With r2SCAN meta-GGA, we obtain for MnCoP2O7 in C2 a ΔE_f of -2.2 eV atom⁻¹. Calculations on SrAl2O7B2 in R32 with r²SCAN+rVV10 yield a ΔE_f of -3.1 eV atom⁻¹. Calculations on chalcopyrite SnZnN2 with r2SCAN meta-GGA yield a ΔE_f of -0.1 eV atom⁻¹. Calculations on AlOs3Lu2 in P63/mmc with r2SCAN meta-GGA yield a ΔE_f of -0.5 eV atom⁻¹. With r2SCAN meta-GGA, we obtain for Ni3V2Ta4Si3 in Amm2 a ΔE_f of -0.5 eV atom⁻¹. Calculations on Pt2NiMg in I4/mmm with DFT (PBE) yield a ΔE_f of -0.4 eV atom⁻¹. With r2SCAN meta-GGA, we obtain for LaLiSb in F-43m a ΔE_f of -0.9 eV atom⁻¹. With r2SCAN meta-GGA, we obtain for WB5 in P-6m2 a ΔE_f of -0.2 eV atom⁻¹. With r2SCAN meta-GGA, we obtain for ScYSi2O7 in C2 a ΔE_f of -3.5 eV atom⁻¹. Calculations on CoI2 in Pnnm with r²SCAN+U+rVV10 yield a ΔE_f of -0.2 eV atom⁻¹. Measurements on CoI2 (CdI2 type, P-3m1) find a formation enthalpy of -21 kcal/mol (298 K). Calculations on Re2LaP2 in I4/mmm with DFT (PBE) yield a ΔE_f of -0.7 eV atom⁻¹. Calculations on orthorhombic perovskite HgKF3 with r²SCAN+rVV10 yield a ΔE_f of -2.2 eV atom⁻¹. With HSEsol, we obtain for Hf2BiRbO6 in Amm2 a ΔE_f of -2.8 eV atom⁻¹. With r2SCAN meta-GGA, we obtain for FeLa2BaS5 in I4/mcm a ΔE_f of -2.1 eV atom⁻¹. With r2SCAN meta-GGA, we obtain for PbNiSc in P-62m a ΔE_f of -0.4 eV atom⁻¹. Calculations on Zn3Cs2N2S in P-62m with r2SCAN meta-GGA yield a ΔE_f of -0.2 eV atom⁻¹. With r²SCAN+rVV10, we obtain for MnCoCs2F6 in I4/mmm a ΔE_f of -2.8 eV atom⁻¹. Calculations on AgCaSi2 in Cmcm with r2SCAN meta-GGA yield a ΔE_f of -0.3 eV atom⁻¹. Calculations on TlOF in C2/c with r2SCAN meta-GGA yield a ΔE_f of -1.4 eV atom⁻¹. Calculations on MoCrCoO6 in P-421m with r2SCAN meta-GGA yield a ΔE_f of -1.9 eV atom⁻¹. Calculations on SnHfFe2 in Fm-3m with DFT (PBE) yield a ΔE_f of -0.2 eV atom⁻¹. With DFT (PBE), we obtain for AlFeCs2O4 in Pmn21 a ΔE_f of -1.9 eV atom⁻¹. Calculations on Na15Lu15Cd2O32 in C2 with HSE06 hybrid DFT yield a ΔE_f of -2.7 eV atom⁻¹. Calculations on Lu2SrO2F4 in Pm with r²SCAN+rVV10 yield a ΔE_f of -4.1 eV atom⁻¹. With r2SCAN meta-GGA, we obtain for VTh4S5 in R-3m a ΔE_f of -1.8 eV atom⁻¹. Calculations on TiO2H in Pmn21 with r²SCAN+U yield a ΔE_f of -2.4 eV atom⁻¹. With r²SCAN+U, we obtain for ZrCdF6 in Fm-3m a ΔE_f of -3.5 eV atom⁻¹. With r²SCAN+rVV10, we obtain for TiCu2Cs2Se4 in P42/mcm a ΔE_f of -1.1 eV atom⁻¹. With r2SCAN meta-GGA, we obtain for Co2CrO6 in P-31m a ΔE_f of -1.3 eV atom⁻¹. Calculations on TaAuRb2Se4 in Fddd with DFT (PBE) yield a ΔE_f of -0.9 eV atom⁻¹. With r²SCAN+rVV10, we obtain for CsS3 in P-1 a ΔE_f of -0.7 eV atom⁻¹. Calculations on CdLaS2I in R-3m with r²SCAN+rVV10 yield a ΔE_f of -1.5 eV atom⁻¹.